With r2SCAN meta-GGA, we obtain for SnGeI$_{4}$ in P2$_{1}$ (temperature: 300, doping: 20) a complexity factor with 10²⁰ holes per cm³ at 300 K of 5.2, a peak power factor with holes at 300 K for 10 fs of 14.7 μW/(cm K²), a peak power factor with holes at 300 K for 10 fs along the best axis of 36.7 μW/(cm K²) and a ratio of the best axis's peak power factor with holes at 300 K to the worst axis's at that doping of 11.6.
Calculations on PbSnI$_{4}$ in P2$_{1}$/m (temperature: 300, doping: 20) with r2SCAN meta-GGA yield a complexity factor with 10²⁰ holes per cm³ at 300 K of 5.2, a peak power factor with holes at 300 K for 10 fs of 15.2 μW/(cm K²), a peak power factor with holes at 300 K for 10 fs along the best axis of 36.1 μW/(cm K²) and a ratio of the best axis's peak power factor with holes at 300 K to the worst axis's at that doping of 15.0.